First-principles data

When MgCdSnGeO₆ [R3] is calculated with DFT (PBEsol), the m_h* (harmonic average over directions) is 1.947 m_0, the G_Hill is 87.23 GPa, the Young's modulus (Voigt–Reuss–Hill average) is 224.9 GPa, the elastic stiffness constant C11 is 319.9 GPa, the elastic stiffness constant C12 is 135.2 GPa and the elastic stiffness constant C13 is 110.6 GPa.

When a 2D sheet of rhombohedral molybdenum disulfide (thickness 1 layer) is calculated with non-SCC DFTB+LJ (tight binding), the m_h* (harmonic average over directions) is 0.901 m_0.

When BiSc₂SbSe₂Te₄ [Pm] is calculated with DFT (PBE) (remark: doubtful), the m_h* (harmonic average over directions) is 0.300 m_0.

We ran DFT (PBE) on MnCdV₂O₇ [C2] and found that its m_h* (harmonic average over directions) is 2.353 m_0, its G_Hill is 20.14 GPa, its Young's modulus (Voigt–Reuss–Hill average) is 55.79 GPa, its ω_max(Γ) of the simulation cell is 833.7 1/cm, its highest spin moment of any atom is 3.896 μ_B and its mixing enthalpy with respect to C2/m Mn₂V₂O₇ and C2/m Cd₂V₂O₇ is 0.992 meV per atom.

We ran DFT (PBEsol) on ScAl₃O₆ [R3] (remark: doubtful) and found that its m_h* (harmonic average over directions) is 1.023 m_0.

We ran PBE+D3 on InGaAl₂O₆ [R3] (remark: doubtful) and found that its m_h* (harmonic average over directions) is 1.708 m_0.

When a 2D sheet of CrSiTe₃ (chromium silicon telluride) [R3̄] (2 monolayers) is calculated with rev-vdW-DF2, the m_h* (harmonic average over directions) is 0.304 m_0 and the highest spin moment of any atom is 3.023 μ_B.

When SnGe₃F₈ [C2] is calculated with r2SCAN+rVV10, the m_h* (harmonic average over directions) is 1.960 m_0 and the mixing enthalpy with respect to P41212 SnF₂ and P41212 GeF₂ is -8.191 meV per atom.